{"formula": "β-Si3N4(0001) with 6.0 NH2 and 6.0 NH per nm²", "case": "surface N atom (bonded to 2 H and Si, and to Hf of the adsorbate; donating an H bond to N; level with the adsorbate-free surface's top heavy atom) beside intact adsorbed Hf(OMe)4, coverage 0.67 per nm²", "xc": "PBEsol ΔSCF on r²SCAN+rVV10 geometries", "remark": "its lab check passed, but had no case like this", "core-level N 1s binding energy (from the vacuum level of the adsorbate-free surface, calibrated to one measured line) [eV]": 402.43, "core-level N 1s binding-energy shift (relative to the substrate's own line) [eV]": 1.88}
{"formula": "gas-phase reaction cyclo[C(CH3)CH2CH2CHCHCH] → cyclo[C(CH2)CH2CHCHCHCH] + H2", "xc": "ωB97M-V//PBE0-D3(BJ)", "remark": "not checked against measurements", "reaction enthalpy at 298 K [kJ/mol]": 122.2}
{"formula": "amorphous mixed oxide of indium, gallium and zinc in the atomic proportions 3:1:2", "case": "24 Zn atoms, defect-free, quenched sample 1", "xc": "r²SCAN", "remark": "not checked against measurements; a learned potential made the glass", "standard deviation over atoms of the initial-state Zn 1s shift [eV]": 0.26, "lowest initial-state Zn 1s binding-energy shift (relative to their mean) [eV]": -0.46, "highest initial-state Zn 1s binding-energy shift (relative to their mean) [eV]": 0.67}
{"formula": "tetragonal Hf0.5Zr0.5O2:Si (P42/nmc, Si at 6.25% of cations)", "case": "clamped to the polar phase's (111) plane at -1% biaxial strain, in its own lowest orientation, one quasi-random Hf15Zr15Si2O64 cell", "xc": "DFT-LDA", "remark": "the same calculation in r2SCAN+rVV10 missed its lab check; the tetragonal cell is distorted, and is tetragonal only on average", "energy relative to the polar Pca21 film [meV per formula unit]": -38.8}